Within transition-state theory on r2SCAN+rVV10, one HF molecule in a-GeSe2 (single-cell bottleneck, center-to-nearest-atom distance 2.47 Å in the pristine glass, closest approach 2.36 Å between H and Se) (remark: not checked against measurements; a learned potential made the glass; may hold only below about 10^4 Pa; what the saddle joins is unconfirmed; the top is approximate, as no saddle converged; uncertain by an order of magnitude or more; a real film may be far more permeable) is found to have a log₁₀[P/(mol m⁻¹ s⁻¹ Pa⁻¹)] (that cell, dilute gas, 25 °C) of -14.2.
One CO2 molecule in amorphous TiSi2O6 was studied in transition-state theory on PBE0-D3(BJ) on r2SCAN+rVV10 geometries (remark: not checked against measurements; a learned potential made the glass; for the intact gas, which may also react with the glass; uncertain by an order of magnitude or more; a real film may be far more permeable; in some cells counted from a lower form of the glass), where its lg P at 200 °C (permeability P in mol/(m·s·Pa), dilute permeant, median over 5 cells) equals -27.8, its lg P at 400 °C (permeability P in mol/(m·s·Pa), dilute permeant, median over 5 cells) equals -24.3 and its lg P at 900 °C (permeability P in mol/(m·s·Pa), dilute permeant, median over 5 cells) equals -20.6.